a (1 0 0)-oriented tetragonal BaFeSi3 surface (space group I4mm) (8.5 Å film) was studied in PBEsol, where its mean nearest-neighbor separation equals 2.492 Å, its z_max − z_min of the slab's atomic positions equals 6.908 Å and its closest atom–atom distance equals 2.223 Å.

An As substitutional on Sb in trigonal CsNaCd2Sb2 (space group P-3m1) (1 in 8) was studied in r2SCAN+SOC, where its density of states within about 0.4 eV of the Fermi energy equals 0.045 states/eV per atom.

TiNiSi (space group P-62m) was studied in r2SCAN, where its formation energy per atom equals -0.83 eV atom⁻¹.

Neutral antisite Mo on the Nb sublattice (site 2 of 2) in hexagonal Nb3MoN4 (space group P-6m2) (32-atom cell) was studied in PBEsol, where its density of states within about 0.4 eV of the Fermi energy equals 0.376 states/eV per atom.

The (010) surface of TaPt5 (space group Cmmm) (17.7 Å film) was studied in PBEsol, where its density of states within about 0.2 eV of the Fermi energy equals 0.713 states/eV per atom.

Within r2SCAN+rVV10, a Pb substitutional on Al (4-fold site) in theta-aluminum oxide (1 in 16) (remark: doubtful: the cell isn't fully relaxed) is found to have a total spin magnetic moment of the cell of 1 μB and a maximum local spin moment of 0.185 μB.

The (010) surface of Sn5S6 (space group C2/m) (11.2 Å film) was studied in PBEsol, where its E_vac − E_CBM equals 4.48 eV.

The (101) surface of NiCuIn4 (space group P4/mmm) (7.1 Å film) was studied in PBEsol, where its computed band-gap energy equals 0.00 eV.

A neutral native O interstitial in tetragonal La2Y2Sn2O (space group I4/mmm) (35-atom cell, from the pure elements) was studied in r2SCAN, where its defect formation energy equals -5.10 eV.

Within HISS, a neutral vacancy on the Zn sublattice (4-fold site) in tetragonal La2Cu4Zn3Ga (space group P-4m2) (30-atom cell) is found to have a density of states within about 0.4 eV of the Fermi energy of 0.523 states/eV per atom.

A Se substitutional on Ga in rhombohedral IGZO (InGaZnO4) (space group R3m) (1 in 4) was studied in r2SCAN, where its lattice constant a equals 3.378 Å, its lattice constant c equals 25.73 Å, its average of the 5 shortest interatomic distances from the doping site equals 2.102 Å and its relative variation of the volume per atom equals 2.768 %.

Within PET-MAD-S 1.6 (machine-learned potential), trigonal Rb2NaRhBr6 (space group P-3m1) is found to have an incompressibility of 11 GPa.

The (001) surface of Si (space group P21/m) (15.7 Å film, hydrogen-capped) was studied in r2SCAN, where its valence band maximum below the vacuum level equals 4.37 eV.

Within r2SCAN, orthorhombic CsKMgSnS4 (space group I222) is found to have a formation energy per atom of -1.22 eV atom⁻¹.

a (10-10)-oriented trigonal Ti3TaNb2Ru6 surface (space group P-3m1) (3.8 Å film) was studied in r2SCAN (remark: doubtful), where its density of states within about 0.2 eV of the Fermi energy equals 0.871 states/eV per atom.

Within optB88-vdW, the (11-20) surface of Ir3Co (space group P-6m2) (5.4 Å film) is found to have a magnetic moment of 0.50 μ_B/atom.

Within PBEsol, a neutral Ag-on-Cu antisite in Ag2CuAl2 (space group R3m) (35-atom cell) is found to have a density of states within about 0.4 eV of the Fermi energy of 0.291 states/eV per atom.

Within LDA, a neutral vacancy on the Mn sublattice in hexagonal MnAl5 (space group P6322) (36-atom cell) is found to have a density of states within about 0.4 eV of the Fermi energy of 0.417 states/eV per atom, a total spin magnetic moment of the cell of 0.000 μB and a maximum local spin moment of 0.000 μB.

Within PBEsol, a neutral vacancy on the Y sublattice in tetragonal YPt5As (space group P4/mmm) (28-atom cell, from the pure elements) is found to have a defect formation energy of 5.59 eV.

cubic RbKNaCuF6 (space group F-43m) was studied in DD-RSH-CAM, where its computed band-gap energy equals 8.81 eV.

Within HSE06+D3, a freestanding sheet of monoclinic Zr2TiS3Se3 (space group Cm) (2 layers) is found to have a mean nearest-neighbor separation of 2.518 Å, a thickness between the outermost atoms of 9.466 Å and an average spacing between adjacent layers of 6.220 Å.

a (0 1 0)-oriented orthorhombic IrCoNiAl3 surface (space group Amm2) (6.2 Å film) was studied in PBEsol+DMFT, where its largest long-lived d-shell local moment in the paramagnetic state equals 0.454 μB, its max. instantaneous d moment equals 1.454 μB and its QP mass enhancement equals 1.407.

Within r2SCAN, orthorhombic Cs2SnBr3ClI2 (space group Fmm2) is found to have a formation energy per atom of -1.48 eV atom⁻¹.

A neutral vacancy on the Co sublattice in cubic MnCoAl2 (space group Fm-3m) (32-atom cell, from the pure elements) was studied in MACE-MPA-0 (machine-learned potential), where its defect formation energy equals 1.97 eV.

Within HSE06, the (100) surface of La2SbTe3 (space group P4/nmm) (8.8 Å film) is found to have an E_vac − E_CBM of 4.29 eV.

Within HSE06+D3(BJ), a sheet of CaSb2O4 (space group C2/m) (2 layers) is found to have a conduction-band effective mass of 0.70 m₀.

a (0 1 0)-oriented orthorhombic Fe2CoNi3 surface (space group Cmmm) (20.9 Å film) was studied in LDA, where its magnetic moment equals 1.49 μ_B/atom.

Within r2SCAN, a neutral S vacancy (site 1 of 2) in Y8C3NS4 (space group R-3m) (32-atom cell) is found to have a density of states within about 0.4 eV of the Fermi energy of 0.205 states/eV per atom.

trigonal Sc2O (space group P-3m1) was studied in PBEsol, where its density of states within about 0.2 eV of the Fermi energy equals 0.886 states/eV per atom and its average Fermi velocity equals 2.459 10⁵ m/s.

a (11-20)-oriented trigonal Zr3NbAl2C2 surface (space group P3m1) (8.1 Å film) was studied in PBEsol, where its density of states within about 0.2 eV of the Fermi energy equals 0.639 states/eV per atom.

a (1 0 0)-oriented tetragonal LiAg3Cl4 surface (space group I-42m) (14.5 Å film) was studied in HSE06, where its E_vac − E_CBM equals 4.83 eV.

Within r2SCAN, SrRhIrGe2 (space group I-4m2) is found to have a density of states within about 0.4 eV of the Fermi energy of 0.283 states/eV per atom.